DFT results

Calculations on a cadmium-on-gallium substitution (Cd_Ga) in GaZn2NO2 in Cmc2_1 (1 out of 6) with GGA-PBEsol yield a total magnetic moment per cell of 1 μB and a largest local magnetic moment (spin contribution) of 0.252 μB. With r²SCAN, we obtain for a platinum-on-vanadium substitution (Pt_V) in high-pressure delta-V2O5 (dopant: Pt, 12.5%) a total magnetic moment per cell of 1 μB and a largest local magnetic moment (spin contribution) of 0.295 μB. Calculations on Pb substituting for Al (site 1 of 2) in Ga3AlP4 in P3m1 (1 in 6) with HSE (remark: doubtful) yield a total magnetic moment per cell of 0.500 μB and a largest local magnetic moment (spin contribution) of 0.062 μB. Calculations on a neutral vacant bismuth site (Va_Bi) in GaBiO3 in P-1 (supercell size: 30 atoms) with GGA-PBEsol (remark: doubtful: it relaxed to a cell whose proportions differ from the given one's by over 8%) yield a total magnetic moment per cell of 3 μB and a largest local magnetic moment (spin contribution) of 0.610 μB. Calculations on As substituting for Se in MgAg2SnSe4 in I-42m (5% As) with HSE yield a total magnetic moment per cell of 1 μB and a largest local magnetic moment (spin contribution) of 0.287 μB. Calculations on an arsenic-on-selenium substitution (As_Se) in AgLaSrSSe2 in Cmcm (1 out of 12) with r²SCAN (remark: doubtful) yield a total magnetic moment per cell of 0.333 μB and a largest local magnetic moment (spin contribution) of 0.123 μB. With r²SCAN+D3(BJ)-ATM, we obtain for a neutral hydrogen interstitial (H_i) in MgFr2H4 in I4/mmm (supercell size: 35 atoms) a total magnetic moment per cell of 1 μB. Calculations on an iron-on-gallium substitution (Fe_Ga) in beta-GaS in P6_3/mmc (1 out of 16) with r²SCAN yield a total magnetic moment per cell of 5 μB and a largest local magnetic moment (spin contribution) of 3.614 μB. With r²SCAN, we obtain for a neutral vacant gadolinium site (Va_Gd) in Cu3Gd3Sb4 in I-43d (supercell size: 40 atoms) (remark: doubtful) a total magnetic moment per cell of 76.98 μB and a largest local magnetic moment (spin contribution) of 7.070 μB. With HSE, we obtain for a titanium-on-scandium substitution (Ti_Sc) in TaScMg2O6 in R3 (1 out of 4) a total magnetic moment per cell of 1 μB and a largest local magnetic moment (spin contribution) of 0.880 μB. With r²SCAN, we obtain for a sulfur-on-bromine substitution (S_Br) (next to 1 Ca and 2 Pb) in a sheet of PbCa2Br6 (1 out of 18) a total magnetic moment per cell of 1 μB and a largest local magnetic moment (spin contribution) of 0.409 μB. Calculations on Fe substituting for Si in monoclinic Cu2SiS3 in Cc (1 in 6) with r²SCAN yield a total magnetic moment per cell of 4 μB and a largest local magnetic moment (spin contribution) of 3.445 μB. With HSE, we obtain for a nickel-on-arsenic substitution (Ni_As) in AsNbO4 in P-1 (1 out of 6) a total magnetic moment per cell of 3 μB and a largest local magnetic moment (spin contribution) of 1.718 μB. Calculations on Br substituting for O (site 1 of 3) in Ba2YFe3O8 in P4/mmm (6.25% Br) with HSE (remark: not the ground state) yield a total magnetic moment per cell of 29 μB and a largest local magnetic moment (spin contribution) of 3.982 μB. Calculations on a neutral vacant yttrium site (Va_Y) in YSeF in P4/nmm (supercell size: 24 atoms) with PBEsol+SOC (remark: doubtful) yield a total magnetic moment per cell of 0.079 μB and a largest local magnetic moment (spin contribution) of 0.026 μB. With r²SCAN, we obtain for a neutral vacant magnesium site (Va_Mg) (site 2 of 2) in CdMg2TeO6 in R3 (supercell size: 40 atoms) a total magnetic moment per cell of 2 μB and a largest local magnetic moment (spin contribution) of 0.177 μB.